{"formula": "cubic Hf3N4", "xc": "r²SCAN", "density [g/cm³]": 13.02, "energy above competing phases [meV/atom]": 85, "cohesive energy [eV/atom]": 7.25, "experiment": "density 13.06 g/cm³ (cubic (c-Hf3N4))"}
{"formula": "orthorhombic ScWCo2B2", "sg": "Pmn2_1", "xc": "r²SCAN", "density [g/cm³]": 9.50, "energy above competing phases [meV/atom]": 133, "cohesive energy [eV/atom]": 5.98, "states at Fermi level [per eV per atom]": 0.56}